- SnSe<sub>2</sub> on HfSe<sub>2</sub> (antiparallel heterobilayer, AbC AcB → AbC BaC sliding), sites lettered from the bottom, anions in capitals, strained to a common lattice: r2SCAN+rVV10 (remark: not checked against measurements) sliding barrier (out of AbC AcB stacking) 18.82 meV per unit cell, sliding barrier per area (out of AbC AcB stacking) 1.520 meV/Å², sliding barrier (out of AbC BaC stacking) 9.53 meV per unit cell, peak interlayer shear stress (out of AbC AcB stacking) 328 MPa
- 0°-aligned InSe bilayer with one layer shifting laterally from AbbA BccB to AbbA CaaC registry, under a vertical pressure of 2 GPa, sites lettered from the bottom, anions in capitals: optB86b-vdW (remark: not checked against measurements; sensitive to the choice of valence shells) energy barrier to lateral sliding of the layers 43.76 meV per unit cell, interlayer sliding barrier per unit area 3.123 meV/Å^2, ideal interlayer shear strength 675 MPa
- sliding vdW heterobilayer (top layer SnS<sub>2</sub>, bottom layer HfS<sub>2</sub>, 0° twist, initial stacking AbC AbC, final stacking AbC BcA), sites lettered from the bottom, anions in capitals, strained to a common lattice: r2SCAN+rVV10 (remark: not checked against measurements) sliding barrier (out of AbC AbC stacking) 19.43 meV per unit cell, sliding barrier per area (out of AbC AbC stacking) 1.693 meV/Å², sliding barrier (out of AbC BcA stacking) 8.37 meV per unit cell, peak interlayer shear stress (out of AbC AbC stacking) 364 MPa
- an antiparallel bilayer of SnSe2 sliding from AbC AcB to AbC BaC stacking, under a vertical pressure of 2 GPa, sites lettered from the bottom, anions in capitals: rev-vdW-DF2 (remark: not checked against measurements; sensitive to the choice of valence shells) energy barrier to lateral sliding of the layers 50.04 meV per unit cell, interlayer sliding barrier per unit area 3.922 meV/Å^2, ideal interlayer shear strength 884 MPa
- parallel bilayer of HfSe2 sliding from AbC AbC to AbC BcA stacking, sites lettered from the bottom, anions in capitals: DFT (LDA) (remark: not checked against measurements; rough, as the gap is nearly or fully closed) sliding barrier (out of AbC AbC stacking) 47.56 meV per unit cell, sliding barrier per area (out of AbC AbC stacking) 4.068 meV/Å², sliding barrier (out of AbC BcA stacking) 0.96 meV per unit cell, peak interlayer shear stress (out of AbC AbC stacking) 685 MPa
- 180°-twisted (antiparallel) SnS<sub>2</sub> bilayer whose stacking slides from AbC AcB to AbC BaC, under a vertical pressure of 1 GPa, sites lettered from the bottom, anions in capitals: rev-vdW-DF2 (remark: not checked against measurements; sensitive to the choice of valence shells) energy barrier to lateral sliding of the layers 29.56 meV per unit cell, interlayer sliding barrier per unit area 2.526 meV/Å^2, ideal interlayer shear strength 601 MPa
- bilayer α-In<sub>2</sub>Se<sub>3</sub> (tetrahedral sides facing away from each other) sliding from AbBcA BaCcB to AbBcA CbAaC stacking, at -4% biaxial strain, sites lettered from the bottom, anions in capitals: optB86b-vdW (remark: not checked against measurements; a layer's own planes slip at some shifts, so it may keep its form only by symmetry; sensitive to the choice of valence shells; a change to the β form may be easier than sliding) energy barrier to lateral sliding of the layers 18.36 meV per unit cell, interlayer sliding barrier per unit area 1.405 meV/Å^2
- a parallel bilayer of H-MoTe2 sliding from AbA BcB to AbA CaC stacking, under a vertical pressure of 1 GPa, sites lettered from the bottom, anions in capitals: rev-vdW-DF2 (remark: not checked against measurements; sensitive to the choice of valence shells) energy barrier to lateral sliding of the layers 32.36 meV per unit cell, interlayer sliding barrier per unit area 3.011 meV/Å^2, ideal interlayer shear strength 749 MPa
- bilayer of α-In2Se3-type Ga2S3 (fourfold side up) on α-In2Se3-type Ga2S3 (fourfold side down) sliding from AbBcA BaCcB to AbBcA CbAaC stacking, sites lettered from the bottom, anions in capitals: r2SCAN+rVV10 (remark: not checked against measurements; a change to the β form may be easier than sliding) energy barrier to lateral sliding of the layers 15.05 meV per unit cell, interlayer sliding barrier per unit area 1.347 meV/Å^2
- bilayer of α-In2Se3-type In2S3 (fourfold side down) sliding from AbBcA BaAcB to AbBcA CbBaC stacking, sites lettered from the bottom, anions in capitals: DFT (LDA) (remark: not checked against measurements; rough, as the gap is nearly or fully closed; a layer's own planes slip at some shifts, so it may keep its form only by symmetry; a change to the β form may be easier than sliding) sliding barrier (out of AbBcA BaAcB stacking) 21.86 meV per unit cell, sliding barrier per area (out of AbBcA BaAcB stacking) 1.726 meV/Å², sliding barrier (out of AbBcA CbBaC stacking) 21.21 meV per unit cell
- parallel-oriented MoS<sub>2</sub> bilayer during a lateral shift of its top layer from AbA BcB to AbA CaC stacking, under a vertical pressure of 8 GPa, sites lettered from the bottom, anions in capitals: rev-vdW-DF2 (remark: not checked against measurements; sensitive to the choice of valence shells) energy barrier to lateral sliding of the layers 60.77 meV per unit cell, interlayer sliding barrier per unit area 7.014 meV/Å^2, ideal interlayer shear strength 1918 MPa